{"compound": "Fe", "space_group": "Fm-3m", "system": "(001) face, 6.8 Å thick film", "method": "DFT-LDA", "remark": "doubtful", "largest atomic spin magnetic moment [μB]": 2.510}